Calculated properties

| Crystal | Method | Remark | Result |
|---|---|---|---|
| amorphous bismuth lead oxide (Pb/(Bi+Pb) = 0.42) | r²SCAN+rVV10 | a learned potential made the glass; this method failed its lab check; its conductivities tend to be low | harmonic (Allen-Feldman) thermal conductivity at 600 K 0.412 W/m-K |
| amorphous Ge-Te-As (34 at.% Te and 31 at.% As, balance Ge) | r²SCAN+rVV10 | a learned potential made the glass; its conductivities tend to be high | Cahill-Watson-Pohl minimum thermal conductivity at room temperature 0.33 W/m-K; Cahill–Pohl κ_min in the high-temperature limit 0.34 W/m-K; longitudinal sound speed cL 2.73 km/s; shear sound velocity 1.49 km/s |
| amorphous indium magnesium zinc oxide (Mg/(In+Mg+Zn) = 0.2, Zn/(In+Mg+Zn) = 0.19) | r²SCAN+rVV10 | a learned potential made the glass | density 6.03 g/cm³ |
| amorphous SiZrON (29.5 at.% Si, 9.8 at.% Zr, 24.9 at.% O and 35.8 at.% N) | r²SCAN+rVV10 | a learned potential made the glass | Cahill-Watson-Pohl minimum thermal conductivity at room temperature 1.3 W/m-K; Cahill–Pohl κ_min in the high-temperature limit 1.6 W/m-K; longitudinal sound speed cL 7.41 km/s; shear sound velocity 4.09 km/s |
| amorphous tantalum aluminum oxide (Al/(Ta+Al) = 0.41) | r²SCAN+rVV10 | a learned potential made the glass | density 6.26 g/cm³ |
| amorphous Si61Ba39 oxide | r²SCAN+rVV10 | a learned potential made the glass | harmonic specific heat at 500 K 0.563 J/(g K); harmonic specific heat at 600 K 0.591 J/(g K) |
| amorphous C:H (47 at.% H, mass density 1.506 g cm⁻³) | r²SCAN+rVV10 | a learned potential made the glass; this method failed its lab check; its conductivities tend to be low | Allen–Feldman thermal conductivity κAF at room temperature 0.657 W/m-K; thermal diffusivity at room temperature 0.389 mm²/s |
| amorphous Hf48Y26Al20Zr6 oxide | r²SCAN+rVV10 | a learned potential made the glass | Cahill-Watson-Pohl minimum thermal conductivity at room temperature 0.97 W/m-K; Cahill–Pohl κ_min in the high-temperature limit 1.1 W/m-K; longitudinal sound speed cL 5.09 km/s; shear sound velocity 2.74 km/s |